DFT results

| formula | space group | functional | result |
|---|---|---|---|
| Be2GeSiP4 | I-4, No. 82 | PBEsol | elastic constant C13 60.04 GPa; elastic constant C33 163.6 GPa; elastic constant C44 82.10 GPa; Poisson's ratio (Hill average) 0.209; longitudinal speed of sound in a polycrystal 7.851 km/s; transverse speed of sound in a polycrystal 4.762 km/s |
| ZrCoNiSi2 | I-4m2 | HISS | elastic constant C13 123.4 GPa; elastic constant C33 290.5 GPa; elastic constant C44 125.1 GPa; largest spin moment on one atom 1.612 μB; Poisson's ratio (Hill average) 0.244; longitudinal speed of sound in a polycrystal 7.051 km/s |
| Al2CuCo3 | P4mm, No. 99 | PBEsol | elastic constant C13 162.4 GPa; elastic constant C33 219.7 GPa; elastic constant C44 148.6 GPa; largest spin moment on one atom 1.393 μB; Poisson's ratio (Hill average) 0.294; longitudinal speed of sound in a polycrystal 6.481 km/s |
| BiLiTe2 | R-3m, No. 166 | PBEsol | elastic constant C13 21.66 GPa; elastic constant C33 49.80 GPa; elastic constant C44 21.56 GPa; Poisson's ratio (Hill average) 0.248; longitudinal speed of sound in a polycrystal 2.995 km/s; transverse speed of sound in a polycrystal 1.732 km/s |